## antifluorite dimagnesium germanide [#225]
DFT-HSE06 results
computed band gap: 0.51 eV
expt.: band gap 0.55 eV (cubic)

## Po₅Te₄I [#139], start: r²SCAN
G0W0 from r²SCAN results
lifetime of electrons at 2 eV by G0W0: 5.0 fs
inelastic mean free path of electrons at 2 eV by G0W0: 3.5 nm
lifetime of holes at 2 eV by G0W0: 5.9 fs
inelastic mean free path of holes at 2 eV by G0W0: 3.3 nm
inelastic mean free path of electrons at 5 eV by G0W0: 4.3 nm